First-principles data

When Sb$_{2}$OS$_{2}$ (100) (space group Cmc2$_{1}$) (film thickness 3.9 Å) is calculated with WC (remark: doubtful: the cells may differ in a second way, such as a distortion that only some of them made, so their differences needn't come from the stated change), the EA is 3.67 eV.

We ran PBEsol on the (110) surface of CsH2N (space group P21/m) (9.6 Å film) and found that its EA is 1.02 eV.

We ran rVV10 on a sheet of InAlCl6 (space group C2) (3 layers) and found that its EA is 4.54 eV.

When the (110) surface of BeGeAs2 (space group I-42d) (3.8 Å film) is calculated with LDA, the EA is 4.49 eV.

When RhSnTe (100) (space group P2$_{1}$/c) (film thickness 11.8 Å) is calculated with PBEsol, the EA is 4.79 eV.

We ran HISS on ordered MgSe$_{0.5}$Te$_{0.5}$ (11-20) (space group R-3m) (film thickness 12.1 Å) and found that its EA is 3.59 eV.

We ran PBEsol on AlBN$_{2}$ (100) (space group P-4m2) (film thickness 12.6 Å) and found that its EA is 3.46 eV.

We ran PBEsol on the (100) surface of BaBiS2F (space group P4/nmm) (10.5 Å film) and found that its EA is 4.39 eV.

When ordered In$_{0.2}$Ga$_{0.8}$As$_{0.8}$Sb$_{0.2}$ (010) (space group Cm) (film thickness 8.2 Å) is calculated with HISS, the EA is 3.68 eV.

When the (10-11) surface of BaAl2Ti2O8 (space group P-3) (4.1 Å film) is calculated with PBEsol, the EA is 2.41 eV.

When a nanosheet of ordered SnS$_{1.5}$Se$_{0.5}$ (space group P-1) (1L) is calculated with SCAN+rVV10, the EA is 5.22 eV.

When the (110) surface of InGa2Al2N5 (space group I4mm) (4.3 Å film) is calculated with LDA, the EA is 4.01 eV.

When ThIrBi (110) (space group F-43m) (film thickness 9.6 Å) is calculated with PBEsol, the EA is 3.47 eV.

We ran r2SCAN on the (110) surface of Pb2Sn4S3Se3 (space group P2/m) (7.2 Å film) and found that its EA is 4.32 eV.

When the (100) surface of CdHg4STe4 (space group Imm2) (4.5 Å film) is calculated with PBEsol, the EA is 3.74 eV.

When RaS$_{2}$ (010) (space group C2/c) (film thickness 9.6 Å) is calculated with mTASK, the EA is 1.31 eV.

When Cs$_{2}$KIrF$_{6}$ (110) (space group Fm-3m) (film thickness 6.4 Å) is calculated with r²SCAN+SOC, the EA is 1.17 eV.

When a nanosheet of LaPtI (space group P-3m1) (1L) is calculated with r²SCAN+rVV10, the EA is 3.94 eV.

When ordered Ba$_{0.5}$Sr$_{0.5}$Se$_{0.5}$Te$_{0.5}$ (11-20) (space group R3m) (film thickness 9.3 Å) is calculated with WC, the EA is 2.35 eV.

When hexagonal YH$_{3}$O$_{3}$ (0001) (film thickness 5.2 Å) is calculated with HSE06, the EA is 1.19 eV.

When a nanosheet of SiSbSe$_{3}$ (space group R-3) (N = 2 layers) is calculated with r²SCAN+D3(BJ), the EA is 4.21 eV.

When Li$_{3}$YAs$_{2}$ (10-10) (space group P-3m1) (film thickness 10.9 Å) is calculated with PBEsol, the EA is 3.73 eV.

We ran LDA on HCdOF (010) (space group Pmn2$_{1}$) (film thickness 11.0 Å) and found that its EA is 5.16 eV.

When KFeCl$_{4}$ (001) (space group P2$_{1}$/c) (film thickness 4.9 Å) is calculated with LDA, the EA is 5.70 eV.

When RbLiTeCl$_{6}$ (11-20) (space group P312) (film thickness 9.9 Å) is calculated with rev-vdW-DF2, the EA is 4.71 eV.

When ordered GaAs$_{0.6}$Sb$_{0.4}$ (100) (space group I-4m2) (film thickness 8.3 Å) is calculated with PBEsol, the EA is 4.12 eV.

When the (11-20) surface of Cs2NaFeH6 (space group P-3m1) (9.2 Å film) is calculated with PBEsol, the EA is 2.31 eV.

We ran HSE06+D3 on a sheet of Zr3SSe5 (space group P31m) (1 layer) and found that its EA is 5.00 eV.

When a nanosheet of CuBiSeTe (space group R-3m) (N = 2 layers) is calculated with r²SCAN+D3(BJ), the EA is 4.51 eV.

We ran LDA on BaSn$_{2}$Te$_{3}$ (010) (space group C2/c) (film thickness 9.9 Å) and found that its EA is 3.45 eV.

When Cs$_{4}$ZnAs$_{2}$ (11-20) (space group R-3m) (film thickness 9.2 Å) is calculated with HSE06, the EA is 1.90 eV.

When NaInSi$_{2}$O$_{6}$ clinopyroxene (001) (film thickness 5.1 Å) is calculated with PBEsol, the EA is 4.70 eV.